First-principles data

When the acid ionization C3H5N2⁺(aq) ⇌ H⁺(aq) + C3H4N2(aq) (ligand, in any protonation state: pyrazole) is calculated with ωB97M-V/C-PCM//B3LYP-D4 with no outer waters and a literature proton hydration energy (remark: the same calculation in ωB97M-V/SMD missed its lab check), the acid dissociation exponent at 25 °C is -2.1. When the gas-phase ion-pair formation e⁻ + GeF4(NHMe2) → GeF3(NHMe2)⁺ + F⁻ + e⁻ is calculated with PBE0-D3(BJ)//ωB97X-D3(BJ) (remark: not checked against measurements), the thermodynamic threshold energy at 0 K is 8.42 eV. We ran ωB97M-V//ωB97X-D3(BJ) on the gas-phase dissociation AlCl(SH)⁻ → Al(SH)⁻ + Cl (remark: not checked against measurements) and found that its E_diss at 0 K is 5.23 eV. When Cr5B3 (I4/mcm) (r2SCAN structure) is calculated with HSE06, the resistivity–mean free path product for transport along a, constant-λ approximation is 9.99 ×10⁻¹⁶ Ω m², the c-axis ρ₀λ figure of merit in the constant-mean-free-path approximation is 8.12 ×10⁻¹⁶ Ω m² and the ρλ (constant λ, from direction-averaged σ) is 9.27 ×10⁻¹⁶ Ω m². We ran transition-state theory on HSE06-D3(BJ)//r²SCAN+rVV10 (no better than guessing on published processes) on the initial uptake of tricarbonyl(trimethylenemethane)ruthenium after the inhibitor acetylacetone (enol) (100 Pa; a layer with a one-molecule gap in each cell wherever it stays) on wurtzite CoO(0001) with 5.7 bridging OH per nm² (a model of cobalt's native oxide) versus amorphous SiO2 with 4.1 OH per nm² (precursor pressure of 10 Pa) (remark: r2SCAN+rVV10 missed its lab check on sticking probabilities; first steps on ideal surfaces, not a film's selectivity; one patch of a glass that a learned potential made; the reference surface relaxed to a lower form; the slab has a lower form; this approach missed its lab check on selectivity; uptake on oxidised Co may be too high) and found that its decades of uptake selectivity, oxidised Co over SiO2, at 150 °C is -3.3. We ran CCSD(T) with measured sublimation enthalpies and rev-vdW-DF2's formation energy of the solid on the reaction MoF6(g) + 7 SiH2I2(g) → MoSi2(s) + 3/2 SiF4(g) + 7/2 SiI4(g) + 7 H2(g) and found that its ΔH_rxn(298 K) is -11.17 eV. We ran harmonic transition-state theory on optB88-vdW//rev-vdW-DF2 on the surface reaction Mo(N(CH3)2)(NH)(ads) → Mo(NH)(ads) + N(CH3)2(ads) on Mo/N-terminated β-Mo2N(001) (remark: the same calculation in rev-vdW-DF2 missed its lab check on barriers; the program warned about an electronic state) and found that its 300 °C reverse rate constant per site at unit coverages, log10(k/s⁻¹) is 7.8. When a substitutional Co impurity at a lattice site 4.6 Å beneath the (110) surface of Ta is calculated with BEEF-vdW on rescaled rev-vdW-DF2 geometries (remark: the same calculation in rev-vdW-DF2 missed its lab check on pure metals; a lower magnetic state may have been missed), the substitution energy E_sub (Co from FM bulk Co, Ta to bulk Ta) is 0.00 eV. We ran PBEsol ΔSCF on r²SCAN+rVV10 geometries on an F atom (bonded to Hf of the surface; accepting an H bond from O) of reacted HF (split into F (on Hf) and H (on O)) on bare monoclinic HfO2(001) (coverage 0.95 per nm²) (remark: not checked against measurements; the surface is metastable, as it has a lower form; other products may be lower) and found that its F 1s XPS chemical shift referenced to the F atom bonded to H in the free HF molecule is -3.82 eV. We ran r2SCAN on S-decorated O vacancy near the interface of amorphous SiO2 on amorphous InGaZnO4 (interface model 2) (a-InGaZnO4 side of interface 1, d = 0.5 Å) (remark: one site in one model; a metastable level in HSE06; the glass itself may hold the carrier; includes a wider rearrangement of the stack; the same calculation in HSE06 missed its lab check) and found that its ε(+2/+1) − E_VBM, a-InGaZnO4 is 0.95 eV and its ε(+1/0) − E_VBM, a-InGaZnO4 is 0.01 eV. When the reaction O-H* + O-Hf(C5H5)(NMe2)2* → (O)2Hf(C5H5)(NMe2)* + HNMe2 (later ligand exchange; following O-H* + HfCp(NMe2)3 → O-Hf(C5H5)(NMe2)2* + HNMe2; the grafted Hf is bonded to two O of the surface) on hydroxylated m-ZrO2(-111), OH_br density = 4.5 nm⁻² (br = bridging) (surface cell area 1.33 nm²) is calculated with r²SCAN+rVV10 (remark: not checked against measurements), the reaction energy ΔE_r to the isolated products is 0.45 eV, the reaction energy to the separated products at the best site found is 0.18 eV, the ΔE_r to the adsorbed product state, prior to desorption is -0.06 eV and the energy of desorption of the gaseous product is 0.51 eV. We ran r2SCAN on an O atom (bonded to 4 In at 2.10 to 2.24 Å) in amorphous mixed oxide of indium, gallium and zinc in the atomic proportions 4:1:1 (pristine, quenched model 2) (remark: such values missed their lab check; a learned potential made the glass) and found that its nuclear quadrupole coupling constant C_Q of ¹⁷O is -1.96 MHz and its quadrupolar asymmetry is 0.36. When a missing Al atom at the 180° domain boundary on (11-20) in wurtzite-phase AlN (armchair domain wall, defect charge -3, wall area per defect 107 Å², moving as a flat plane) is calculated with LDA on r²SCAN+rVV10 geometries (remark: not checked against measurements; uncorrected for its images' field, which can attract the wall), the migration barrier for the domain-wall step through the defect, easier direction is 1.202 eV, the ΔE‡ of the domain-wall step through the defect, harder direction is 1.202 eV, the highest overall energy barrier for domain-wall motion past the defect in the easier direction is 2.415 eV and the highest overall energy barrier for domain-wall motion past the defect in the harder direction is 2.415 eV. We ran scalar-relativistic r²SCAN on an isolated pair of neutral Ga and Hf atoms (lowest electronic state found, positive if the Hf end is positive) and found that its dipole moment function μ(R) at R = 0.8 Å is 4.82 D, its dipole moment function μ(R) at R = 0.9 Å is 4.83 D, its dipole moment function μ(R) at R = 1 Å is 5.64 D, its dipole moment function μ(R) at R = 1.1 Å is 5.55 D, its dipole moment function μ(R) at R = 1.2 Å is 5.38 D and its dipole moment function μ(R) at R = 1.3 Å is 2.87 D. When SiMe2Cl2 adsorbed on Ru(0001), with a quarter layer of O in hcp hollows (2×2) (coverage 0.99 per nm², reacted: split into SiC2H6Cl (on O and Ru) and Cl (on Ru), 1 Si-Cl bond opened) is calculated with r²SCAN+rVV10 (remark: not checked against measurements; other products may be lower), the E_ads for reactive adsorption from the gas phase (negative if exothermic) is -2.26 eV. When free-standing 2H-MoSe2 monolayer containing Zr_Mo beside V_Se is calculated with HSE06 (remark: not checked against measurements), the formation energy when neutral (from hcp Zr, bcc Mo and solid Se) is 1.89 eV.